elementary step MoONCl2* → MoONCl* + Cl* on β-Mo2N(001) (Mo/N termination)
functional: rev-vdW-DF2
Mo-Cl distance in the transition state (breaking bond): 3.25 Å
magnitude of the transition state's imaginary frequency (rigid slab): 75 cm-1
net Bader charge on the adsorbate in the transition state: -1.74 e
zero-point correction to the forward barrier: -0.01 eV

loss of one Cl atom from adsorbed MoCl5 to the Mo(110) surface, leaving MoCl4* and Cl*, at a chlorine precoverage of 5.3 atoms per nm², surface cell area 1.12 nm²
functional: rev-vdW-DF2
remark: the layer rearranges into a higher form than its reference, and a lower one may exist; the barrier may be too low, as DFT didn't follow the whole path
Mo-Cl distance in the transition state (breaking bond): 3.19 Å
magnitude of the transition state's imaginary frequency (rigid slab): 25 cm-1
net Bader charge on the adsorbate in the transition state: -1.59 e
zero-point correction to the forward barrier: 0.00 eV

dissociation of adsorbed MoCl5 into MoCl4* and Cl* on Si-terminated Mo3Si(110)
functional: rev-vdW-DF2
remark: the saddle has no imaginary mode on a rigid slab; it probably has a faster way to split
Mo-Cl distance in the transition state (breaking bond): 3.37 Å
net Bader charge on the adsorbate in the transition state: -1.68 e
zero-point correction to the forward barrier: -0.01 eV

MoCl4(ads) → MoCl3(ads) + Cl(ads) on hexagonal MoSi2(10-11) (Si termination)
functional: rev-vdW-DF2
remark: the surface itself rearranges; the barrier may be too low, as DFT didn't follow the whole path
Mo-Cl distance in the transition state (breaking bond): 3.02 Å
magnitude of the transition state's imaginary frequency (rigid slab): 45 cm-1
net Bader charge on the adsorbate in the transition state: -1.56 e
zero-point correction to the forward barrier: -0.01 eV